Computed values

Within PBE, Ag₃Ca₃As₂P [P6̄2c, No. 190] (remark: doubtful: it includes the strain energy of another functional's geometry) is found to have an energy of mixing from CaAgP and CaAgAs in the P-62m structure of 0.853 meV/atom.